Calculated properties

[DFT-r2SCAN] AuK3O2 [Ibam]: ΔHf = -1.12 eV atom⁻¹